Task: estimate the RPBE on r2SCAN geometries result for Ir impurity in W (Im-3m) (remark: the same calculation in r2SCAN missed its lab check on differences between solutes).
Answer: equilibrium activation energy of diffusion by vacancies, from its most stable site 4.15 eV

Task: estimate the optB86b-vdW on r2SCAN geometries result for Cd impurity in Hf (P63/mmc) (remark: the same calculation in r2SCAN missed its lab check on differences between solutes).
Answer: equilibrium activation energy of diffusion by vacancies, from its most stable site 3.15 eV